Computed values

NaGaBr4 [Pnma], neutral Na vacancy defect (Vac_Na), 24-atom cell
functional: r2SCAN meta-GGA
net μ_spin per cell: 1 μB
largest local magnetic moment (spin contribution): 0.126 μB

Cd3SeTe2 [Cc], substitutional Sb impurity at the Se site (Sb_Se), 1 in 6
functional: DFT (PBEsol)
remark: doubtful
net μ_spin per cell: 0.108 μB
largest local magnetic moment (spin contribution): 0.019 μB

K3NaCu2As2 [Pm], neutral As self-interstitial (As_i), 32-atom cell
functional: r2SCAN+D3(BJ)-ATM
net μ_spin per cell: 1 μB
largest local magnetic moment (spin contribution): 0.168 μB

BaMgLa2O5 [Immm], neutral O vacancy defect (Vac_O) (6-fold site), 45-atom cell
functional: r2SCAN meta-GGA
net μ_spin per cell: 0.000 μB
largest local magnetic moment (spin contribution): 0.000 μB

alpha-cristobalite SiO2, substitutional vanadium impurity at the Si site, 1 in 8
functional: DFT (PBEsol)
net μ_spin per cell: 1 μB
largest local magnetic moment (spin contribution): 0.761 μB

KCrO2 [P63/mmc], neutral O vacancy defect (Vac_O), 32-atom cell
functional: r2SCAN meta-GGA
remark: not the ground state
net μ_spin per cell: 24 μB
largest local magnetic moment (spin contribution): 2.631 μB

Rb4SSe [P4/mmm], substitutional Cl impurity at the S site (Cl_S), 12.5% Cl
functional: DFT (PBEsol)
remark: doubtful: the moment doesn't fit the electron count, so bands are partly filled on this k-mesh
net μ_spin per cell: 0.750 μB
largest local magnetic moment (spin contribution): 0.015 μB

InAlN2 [Pmn21], neutral N vacancy (site 2 of 4), 32-atom cell
functional: SOGGA11
remark: doubtful
net μ_spin per cell: 0.002 μB
largest local magnetic moment (spin contribution): 0.000 μB

SnSSe, substitutional Bi impurity at the S site (Bi_S) in a sheet, 1 in 12
functional: r2SCAN meta-GGA
net μ_spin per cell: 1 μB
largest local magnetic moment (spin contribution): 0.321 μB

VCoGe [F-43m], substitutional As impurity at the Ge site (As_Ge), 1 in 8
functional: rev-vdW-DF2
remark: doubtful
net μ_spin per cell: 0.004 μB
largest local magnetic moment (spin contribution): 0.001 μB

Nb2MoSe4Te2 [P3m1], Ta substituting for Nb (site 2 of 2), 25% Ta
functional: HSE06 hybrid DFT
remark: doubtful
net μ_spin per cell: 3.777 μB

Cd6HgSeTe6 [R3m], substitutional Sb impurity at the Te site (Sb_Te) (site 4 of 6), 1 in 18
functional: MS-PBEl
remark: doubtful: the moment doesn't fit the electron count, so bands are partly filled on this k-mesh
net μ_spin per cell: 0.555 μB
largest local magnetic moment (spin contribution): 0.062 μB